Simulation summary

Crystal & Case & Theory & Remark & Segregation energy from its most stable site in bulk Ir (negative if bound) (most stable site) [eV] \\
\hline
Ti at the [1-10]-tilt Σ11 (113) symmetric grain boundary in fcc Ir & 1.17 solute atoms/nm² & DFT (r2SCAN) & this method missed its lab check; the solute's site lies off the boundary plane & 0.00 \\